DFT results

With RPBE, we obtain for the (110) surface of SnSiO4 in C2221 (10.2 Å film) a theoretical E_gap of 2.7 eV. With DFT (PBE), we obtain for the (010) surface of Al5As4GaP2 in Cm (12.0 Å slab) a theoretical E_gap of 1.1 eV. With rev-vdW-DF2, we obtain for the (100) surface of In2AlSb3 in I-4m2 (9.1 Å film) a conduction band minimum below the vacuum level of 4.0 eV. Calculations on ordered ZnS0.5Se0.5 in R3m with PBE0@PBE yield a theoretical max. energy gap near E_F of 3.261 eV and a theoretical highest occupied to lowest unoccupied eigenvalue gap of 3.261 eV. Calculations on As(Se) in MoS2Se2Ta in P-6m2 (1 of 8 replaced) with rev-vdW-DF2 yield a substitution energy E_sub of 1.5 eV. Calculations on the (001) surface of nickel in Fm-3m (3.5 Å slab) with DFT (PBE) (remark: doubtful: it includes the strain energy of another functional's geometry) yield a surface energy γ of 2.2 J/m². In the lab, Ni (Fm-3m) shows a mean surface energy of 1.9 J/m² (at high temperature, weighted wire creep). With DFT (PBE), we obtain for Mg(Cu) in cuprite dicopper oxide (25% Mg doping) (remark: doubtful) a net spin magnetisation per cell of 0.149 μ_B and a maximum site-projected spin moment of 0.011 μ_B. Calculations on the (100) surface of HfO2 in Pca21 (10.4 Å film) with DFT (PBE) (remark: doubtful: it includes the strain energy of another functional's geometry) yield a surface energy γ of 1.2 J/m².